First-principles data

Crystal, Case, Method, Remark, Result
gaseous IrMe(CO), name: carbonyl(methyl)iridium, binary-encounter-Bethe (BEB) theory on Hartree-Fock orbitals with an ωB97M-V threshold, not checked against measurements; Hartree-Fock's electronic state may differ from DFT's, "electron-impact ionization rate coefficient (Maxwellian electrons, kT = 2 eV) 6.4e-16 m³/s; electron-impact ionization rate coefficient (Maxwellian electrons, kT = 3 eV) 3.9e-15 m³/s; electron-impact ionization rate coefficient (Maxwellian electrons, kT = 5 eV) 2.1e-14 m³/s; electron-impact ionization rate coefficient (Maxwellian electrons, kT = 10 eV) 9.4e-14 m³/s"
a-Al₂O₃ slab with 7.2 surface OH per nm², "reaction OH* + MeSH → SMe* + H2O (MeSH = methanethiol), 1.11 nm² cell", HSE06-D3(BJ)//r2SCAN+rVV10, not checked against measurements; one patch of a glass that a learned potential made; the gaseous product is hardly bound there; the product isn't quite the equation's; the slab has a lower form, reaction energy (from the separated reactants to the adsorbed products) 0.07 eV
clean Pt(111) surface, "reaction Ru(chd)(CO)3 → C9H7O3Ru* + H* (by C-H scission; Ru(chd)(CO)3 = tricarbonyl(1,3-cyclohexadiene)ruthenium), 1.07 nm² cell, gas at 10 Pa", transition-state theory on rev-vdW-DF2//r2SCAN+rVV10, this method missed its lab check on sticking probabilities; assumes that the H is carried off; its electronic state is in doubt; other bonds change too; the adsorbed molecule has a nearly broken bond; with estimated vibrations, "log10 of the net rate per site in s⁻¹, ignoring competing reactions (150 °C) 4.2; log10 of the net rate per site in s⁻¹, ignoring competing reactions (250 °C) 4.2; log10 of the net rate per site in s⁻¹, ignoring competing reactions (350 °C) 4.1; log10 of the net rate per site in s⁻¹, ignoring competing reactions (450 °C) 4.1"
gas-phase dissociative electron attachment e⁻ + TaF5(PMe3) → TaF4(PMe3) + F⁻, -, B2GP-PLYP-D3(BJ)//ωB97X-D3(BJ), not checked against measurements, thermochemical threshold energy at 0 K 2.92 eV
+2 charged peroxide defect (self-trapped holes) in amorphous indium gallium zinc oxide (In:Ga:Zn = 2:1:2), "on atoms within a few Å of an O site at the top of the valence band, originally bonded to Zn at 1.91 Å, Zn at 1.95 Å, In at 2.04 Å, Zn at 2.22 Å, Fermi level at the conduction band minimum, against the perfect film", HISS, "a learned potential made the glass; not checked against measurements, and a related check on crystals missed; one site in one model", formation energy (charge +2) 4.54 eV
dissociation of Al(CH₃CH(CH₂)CH₃)2(Cp)* into Al(CH₃CH(CH₂)CH₃)(Cp)* and CH₃CH(CH₂)CH₃* on Al/Co-terminated CoAl(110), -, harmonic transition-state theory on rev-vdW-DF2, this method missed its lab check on barriers; the program warned about an electronic state, "log10 of the backward rate constant in s⁻¹ (300 °C, per site at unit coverages) 3.7"
pristine m-HfO₂(1̄11), "ordered monolayer of the sulfonic acid C6H6O3S (R-SO3H → RSO3* + H*, R = phenyl, H* on a surface anion), 2.29 molecules per nm², 1 per cell", rev-vdW-DF2, this kind of calculation missed its lab check; such changes were mostly too negative, "change in work function on coating (the step in the vacuum level, with no band bending) -0.46 eV"
clean Ag(111) surface, "etch step HBr(g) → Br (on 3 Ag) + H (on 3 Ag) (HBr breaking its H-Br bond), 1.15 nm² cell", RPBE//r2SCAN+rVV10, not checked against measurements, adsorption energy before reaction (negative if bound) 0.13 eV; reaction energy (from the separated reactants to the product) -0.32 eV